A Zn atom (neighbours O at 1.92, 1.97, 1.97 and 1.97 Å; nearest metal Zn at 2.98 Å) in amorphous InGaZnO₄ cooled from the melt at 270 K/ps (defect-free, quenched sample 2) was studied in HSE06 ΔSCF on r²SCAN geometries (remark: not checked against measurements; a learned potential made the glass), where its core-level Zn 2p binding-energy shift (relative to its element's mean in the defect-free film) equals -0.49 eV.